With r²SCAN, we obtain for the (11-21) surface of La6PdGa2 in P-62m a surface energy of 0.87 J/m2.
With r2SCAN+rVV10, we obtain for the (11-2) surface of MoZn4In8Sn3Sb15Te in Pm a surface energy of 0.58 J/m2.
With r²SCAN, we obtain for the (10-2) face of KBa3ZnTa3N8 in P21/c, no. 14 a surface energy of 1.12 J/m2.
Calculations on the (1-11) face of Cu5GaSi2Se8 in P1, no. 1 with r²SCAN yield a surface energy of 0.33 J/m2.